compound, space group, method, remark, result, experimental value
3R-NbS2, -, r2SCAN+rVV10, -, largest site-resolved magnetic moment 0.43 Bohr magnetons; Js 0.00 T; energy advantage of parallel spin alignment over the best alternative arrangement -9 meV per magnetic atom, -
V13Re2, P-1, r²SCAN, the magnetic order is undecided, largest site-resolved magnetic moment 0.37 Bohr magnetons; Js 0.06 T; abs(P(EF)) 5 %; energy advantage of parallel spin alignment over the best alternative arrangement 1 meV per magnetic atom, -
orthorhombic Y3Co3Ga8, "Immm, No. 71", r²SCAN, -, largest site-resolved magnetic moment 1.74 Bohr magnetons; Js 0.00 T; abs(P(EF)) 0.00 %; energy advantage of parallel spin alignment over the best alternative arrangement -28 meV per magnetic atom, -
Cu2Sb-type MnAlGe, P4/nmm, r²SCAN, -, largest site-resolved magnetic moment 2.56 Bohr magnetons; Js 0.62 T; abs(P(EF)) 45 %; energy advantage of parallel spin alignment over the best alternative arrangement 24 meV per magnetic atom, "ordered moment = 1.7 μB (Cu2Sb type, for Mn, M(I) site), saturation magnetisation = 0.36 T"